Computed values

DFT-LDA gives YLaRbKTe2S2 in No. 10 (remark: doubtful: the cell and its end members may not have kept one structure) an energy of mixing ΔE_mix (reference states: KRbLaYTe4 and KRbLaYS4, both in space group P2/m) of 41.00 meV/atom.